Simulation summary

Task: estimate the r2SCAN with HSE06 band edges result for N_In in indium aluminum nitride (InAlN2) (#122).
Answer: (1+/0) charge transition level above the VBM 1.54 eV, (1+/0) charge transition level below the CBM 0.99 eV, (0/1-) charge transition level above the VBM 2.24 eV and (0/1-) charge transition level below the CBM 0.30 eV

Task: estimate the r2SCAN result for a (10-10)-oriented surface of Sc2(HPO3)3 (#176) (H-terminated, with P beneath).
Answer: occupied surface-state level above the bulk VBM 0.27 eV, unoccupied surface-state depth (E_c − E_ss) 0.95 eV and mean tensile surface stress (τ_11 + τ_22)/2 0.0 N/m

Task: estimate the r2SCAN+rVV10 with HSE06 band edges result for Zn on Se's site in Mg4ZnSe5 (R3m) (site 3a at 0 0 0.95, in the growth that favours it most) (remark: further charges may be stable).
Answer: E_form at the VBM (q = +2) 0.14 eV, E_form at the VBM (q = +1) 2.22 eV, E_form at the VBM (q = 0) 4.22 eV, E_form at the VBM (q = -1) 7.28 eV and E_form at the VBM (q = -2) 11.09 eV

Task: estimate the HSE06 result for a (210)-oriented surface of RhSbS (#198) (S-terminated, with S and 2 Rh beneath, from the bulk band edges).
Answer: valence band maximum below the vacuum level 5.60 eV

Q: What does HSE06 give for a (10-1)-oriented surface of magnesium tantalum nitride (Mg2TaN3) (#12) (Mg2TaN3-terminated, with Mg2TaN3 beneath, from the bulk band edges)?
A: The valence band maximum below the vacuum level is 4.91 eV.

Q: What does r2SCAN give for Mg2GeO4 (Fd-3m)?
A: The energy above the convex hull is 0.0 meV per atom, the cohesive energy E_c is 5.23 eV per atom and the calculated density is 4.39 g/cm³.
When it is measured, the density is 4.38 g/cm³ (spinel).

Task: estimate the HSE06 result for a (100)-oriented surface of dicalcium manganate (#139) (Ca2MnO4-terminated, with Ca2MnO4 beneath, from the bulk band edges).
Answer: valence band maximum below the vacuum level 5.92 eV

Q: What does r2SCAN with HSE06 band edges give for Ca_Sn in rutile stannic oxide (under the most favorable growth conditions for the defect)?
A: The E_form at the VBM (q = +1) is 5.63 eV, the E_form at the VBM (q = 0) is 5.57 eV, the E_form at the VBM (q = -1) is 5.72 eV and the E_form at the VBM (q = -2) is 7.23 eV.

Q: What does r2SCAN with HSE06 band edges give for S vacancy in chalcopyrite AgGaS2 (I-42d)?
A: The number of unpaired electrons per defect of charge +2 is 0.00, the number of unpaired electrons per defect of charge 0 is 0.00, the number of unpaired electrons per defect of charge -1 is 1 and the number of unpaired electrons per defect of charge -2 is 0.00.

Task: estimate the r2SCAN result for a self-trapped hole in lanthanum orthoantimonate (#14).
Answer: stabilisation energy of the self-trapped state 0.83 eV, energy level above the valence band maximum 2.39 eV and lattice distortion energy 1.56 eV

Task: estimate the r2SCAN+rVV10 with HSE06 band edges result for Hf on In's site in zinc-blende InAs (F-43m) (remark: further charges may be stable).
Answer: (1+/0) charge transition level above the VBM 0.42 eV and (1+/0) charge transition level below the CBM 0.00 eV

Q: What does r2SCAN give for a dilute Cu solute in intermetallic Fe7Al (#139) (remark: it replaces Fe)?
A: The heat of solution ΔH_sol at the solubility limit is 0.47 eV and the solute-induced volume change is 0.1 Å³ per solute atom.